Formula & System & Functional & Remark & Result \\
\hline
substrate-free HfO$_2$ film with a thickness of 2 cation layers, cut parallel to the (001) plane of the polar Pca21 crystal & polar axis [001], adsorbed species: OH⁻ (positive face) and H⁺ (negative face), 1 each per 26 Å² & r2SCAN+rVV10 & not checked against measurements & bulk-normalized polar displacement at the slab center (component along the bulk polarization) 115 %; in-plane polar displacement of cations relative to anions at the film centre (magnitude) 0.063 Å; cation off-centring towards the positive face, measured relative to the anions at the film centre 0.331 Å \\
substrate-free ZrO$_2$ film with a thickness of 8 cation layers, cut parallel to the (101) plane of the polar Pca21 crystal & polar axis [001], adsorbed species: OH⁻ (positive face) and H⁺ (negative face), 2 each per 37 Å² & r2SCAN+rVV10 & not checked against measurements; it may have no barrier to the lower form; only metastable & bulk-normalized polar displacement at the slab center (component along the bulk polarization) 197 %; in-plane polar displacement of cations relative to anions at the film centre (magnitude) 0.388 Å; cation off-centring towards the positive face, measured relative to the anions at the film centre 0.417 Å \\
substrate-free Hf$_{0.5}$Zr$_{0.5}$O$_2$ film with a thickness of 8 cation layers, cut parallel to the (101) plane of the polar Pca21 crystal & polar axis c, Hf and Zr in alternate planes, at -3% biaxial strain, with 1 × (OH⁻ added on the positive face and H⁺ added on the negative face) per 35 Å² cell & r2SCAN+rVV10 & not checked against measurements & bulk-normalized polar displacement at the slab center (component along the bulk polarization) 110 %; in-plane polar displacement of cations relative to anions at the film centre (magnitude) 0.241 Å; cation off-centring towards the positive face, measured relative to the anions at the film centre 0.243 Å \\
a free-standing (0001) film of 4 cation layers cut from wurtzite (P63mc) AlN & 2×2 cell, with 3 × (OH⁻ added on the positive face and H⁺ added on the negative face) per 33 Å² cell & r2SCAN+rVV10 & not checked against measurements & bulk-normalized polar displacement at the slab center (component along the bulk polarization) 121 %; in-plane polar displacement of cations relative to anions at the film centre (magnitude) 0.013 Å; cation off-centring towards the positive face, measured relative to the anions at the film centre 0.710 Å \\
freestanding (10$\bar{1}$0)-oriented film of wurtzite GaN (P63mc, 6 cation layers thick) & 2 adsorbed H$_2$O per face in a 2×1 cell (33 Å²) & r2SCAN+rVV10 & not checked against measurements & bulk-normalized polar displacement at the slab center (component along the bulk polarization) 100 %; in-plane polar displacement of cations relative to anions at the film centre (magnitude) 0.640 Å; magnitude of the out-of-plane cation–anion polar displacement at the film center 0.000 Å \\
freestanding (11$\bar{2}$0)-oriented film of wurtzite ZnO (P63mc, 10 cation layers thick) & -2% in-plane biaxial strain, unpassivated & r2SCAN+rVV10 & not checked against measurements & bulk-normalized polar displacement at the slab center (component along the bulk polarization) 100 %; in-plane polar displacement of cations relative to anions at the film centre (magnitude) 0.578 Å; magnitude of the out-of-plane cation–anion polar displacement at the film center 0.001 Å \\